| crystal | symmetry | theory | remark | energy of mixing from MnFe2Si and MnRh2Si in the Fm-3m structure [meV/atom] |
|---|---|---|---|---|
| Mn4Fe7RhSi4 | P-43m | PET-OMat-S (machine-learned potential) | doubtful: the cell and its end members may not have kept one structure | 15.53 |